Q: What does DFT (PBEsol) give for GaInSc$_{2}$N$_{4}$ (#156) (uniaxial strain ∥ [0001]: +0.8%)?
A: The volume is 13.8 Å³ per atom.

Task: estimate the DFT-LDA result for Rh$_{4}$Ti (#87).
Answer: density of states within about 0.2 eV of the Fermi level 0.772 states/eV per atom

Task: estimate the DFT (PBEsol) result for RhCaGe$_{3}$ (#107).
Answer: lowest optical phonon at the zone centre (negative if imaginary) 98.83 cm⁻¹, resistivity from phonons at 300 K (in the basal plane) 32.76 μΩ cm, resistivity from phonons at 300 K (along c) 23.64 μΩ cm, electron-phonon coupling constant λ 0.489 and electrons' mean free path at 300 K 6.756 nm

Task: estimate the r2SCAN meta-GGA result for Al$_{2}$Ru (#139).
Answer: lattice constant a 3.123 Å, lattice constant c 8.441 Å, density 6.255 g/cm³, mean distance to the nearest neighbour 2.584 Å, shortest distance from Al to its first shell of neighbours 2.584 Å and longest distance from Al to its first shell of neighbours 3.123 Å
Experiment gives Al2Ru (Fddd) a density of 6.206 g/cm³ (X-ray).

Task: estimate the HSE06 hybrid DFT result for wolframite-type TaScO$_{4}$ (+1.5% biaxial strain parallel to (010), zero out-of-plane strain).
Answer: calculated smallest direct gap 5.635 eV, energy relative to the unstrained cell 7.482 meV/atom and mean in-plane stress, positive in tension 6.687 GPa

Task: estimate the DFT (PBEsol) result for InAl3As3P (P3m1).
Answer: volume 23.4 Å³ per atom

Q: What does MACE-MPA-0 (machine-learned potential) give for PdV (#51) (uniaxial strain ∥ [100]: +1.5%) (remark: without LO-TO splitting)?
A: The top optical phonon is 186 cm⁻¹.

Q: What does DFT (PBEsol) give for Al$_{2}$InScO$_{6}$ (#164)?
A: The elastic constant C13 is 143.0 GPa, the elastic constant C33 is 312.5 GPa, the elastic constant C44 is 124.3 GPa, the Poisson's ratio (Hill average) is 0.292, the longitudinal speed of sound in a polycrystal is 8.251 km/s and the transverse speed of sound in a polycrystal is 4.472 km/s.

Q: What does sX-LDA give for ScF$_{3}$ (#167)?
A: The calculated band gap is 9.42 eV.

Q: What does r²SCAN+SOC give for HfAu2Al (P63/mmc)?
A: The energy of formation is -0.56 eV per atom.

Q: What does MACE-MPA-0 (machine-learned potential) give for AlZnNi$_{3}$Ca (#10)?
A: The lowest optical phonon at the zone centre (negative if imaginary) is 106.1 cm⁻¹.

Task: estimate the DFT-LDA result for ordered Sn$_{0.5}$Ge$_{0.5}$ (#156).
Answer: lowest optical phonon at the zone centre (negative if imaginary) 38.63 cm⁻¹

Task: estimate the LC-ωPBE result for Hg$_{3}$Se$_{2}$Te (#21).
Answer: calculated band gap 3.74 eV

Q: What does DFT (PBEsol) give for Ni$_{2}$Ir$_{2}$GeSi (#99)?
A: The calculated band gap is 0.00 eV.

Task: estimate the r²SCAN-L result for Nb$_{3}$VC$_{2}$N$_{2}$ (#123).
Answer: volume 10.6 Å³ per atom

Task: estimate the AM05 result for ordered InSb$_{0.25}$P$_{0.75}$ (#8) (remark: doubtful: it includes the strain energy of another functional's geometry).
Answer: energy of mixing from InSb and InP in the P63mc structure 43.53 meV/atom

Task: estimate the BEEF-vdW result for BiBeNa (#194) (remark: without LO-TO splitting).
Answer: top optical phonon 471 cm⁻¹

Q: What does SevenNet-0 (machine-learned potential) give for Al$_{3}$Ga$_{2}$O$_{8}$ (#12)?
A: The energy of formation is -2.41 eV per atom.

Task: estimate the MACE-MPA-0 (machine-learned potential) result for Au$_{2}$MoNb$_{2}$ (#139).
Answer: energy of formation -0.10 eV per atom

Q: What does DFT (PBEsol) give for AgZn$_{3}$ (#187)?
A: The resistivity from phonons at 300 K (in the basal plane) is 6.369 μΩ cm, the resistivity from phonons at 300 K (along c) is 5.338 μΩ cm, the electron-phonon coupling constant λ is 0.354 and the electrons' mean free path at 300 K is 17.31 nm.
Measurements on Ag0.25Zn0.75 (alloy, P63/mmc) find an electron–phonon coupling constant of 0.312.

Task: estimate the r²SCAN+D3(BJ) result for ordered PtSe$_{1.5}$Te$_{0.5}$ (#156).
Answer: calculated band gap 0.00 eV

Q: What does PET-OMat-S (machine-learned potential) give for Sn$_{3}$AgAu$_{4}$ (#25) (remark: without LO-TO splitting)?
A: The top optical phonon is 166 cm⁻¹.

Task: estimate the r2SCAN meta-GGA result for Pd2Ag3 (R-3m).
Answer: lowest optical phonon at the zone centre (negative if imaginary) 46.22 cm⁻¹

Q: What does DFT (PBEsol) give for ordered Hg$_{0.25}$Zn$_{0.75}$Se (#215) (remark: without LO-TO splitting)?
A: The top optical phonon is 211 cm⁻¹.

Task: estimate the HSE06 hybrid DFT result for Sr$_{2}$Si$_{3}$Al (#187).
Answer: shear modulus (Hill average) 30.43 GPa, Young's modulus (Hill average) 76.32 GPa, elastic constant C11 96.07 GPa, elastic constant C12 54.76 GPa, elastic constant C13 23.63 GPa and elastic constant C33 79.68 GPa

Q: What does r2SCAN meta-GGA give for Na$_{3}$TeF (#221) (uniaxial strain ∥ [111]: +3.6%)?
A: The lowest optical phonon at the zone centre (negative if imaginary) is 93.96 cm⁻¹, the mean electronic relative permittivity is 3.700, the long-wavelength refractive index (mean over directions) is 1.923 and the birefringence (extraordinary less ordinary index) is 0.027.

Task: estimate the AM05 result for SrSbPO6 (P312).
Answer: energy of formation -2.07 eV per atom

Task: estimate the EAM (force field) result for hcp Co (P63/mmc) (+4.5% shear strain between [1-100] and [0001]).
Answer: energy relative to the unstrained cell 4.411 meV/atom and shear stress 2.840 GPa

Q: What does r2SCAN meta-GGA give for Zn$_{2}$BeO$_{3}$ (#44) (remark: without LO-TO splitting)?
A: The top optical phonon is 748 cm⁻¹.

Q: What does HSE06 hybrid DFT give for Cu$_{2}$NiRh (#225) (same cell size and shape as RhNiZn$_{2}$)?
A: The density of states within about 0.2 eV of the Fermi level is 0.512 states/eV per atom, the spin polarisation near the Fermi level is -54.26 % and the largest spin moment on one atom is 1.369 μB.

Q: What does rVV10 give for MoWSnS$_{6}$ (#8) (remark: without LO-TO splitting)?
A: The top optical phonon is 398 cm⁻¹.

Task: estimate the GAM result for ZnCaLi$_{2}$Rb$_{2}$Se$_{4}$ (#21) ([010]–[001] shear strain: +2.25%).
Answer: calculated band gap 2.11 eV